According to HSE06, Zn3AlGa4 (R-3m) (remark: doubtful: the cell and its end members may not have kept one structure) has an energy of mixing from Zn3Ga5 and Zn3Al5 in the R-3m structure of 20.78 meV/atom.